Calculated properties

PBEsol run on AlIn2Sb3 [Imm2, #44] (remark: doubtful: the gap is so narrow that the bands may be inverted) finished: reciprocal of the direction-averaged inverse hole effective mass = 0.042 m_0